compound, space group, functional, remark, formation energy per atom [eV/atom]
Ti₆WO₁₂, "R3̄, no. 148", r2SCAN+D3(BJ), doubtful: it includes the strain energy of another functional's geometry, -3.01
IrAlO4, I41md, TM, doubtful: it includes the strain energy of another functional's geometry, -1.76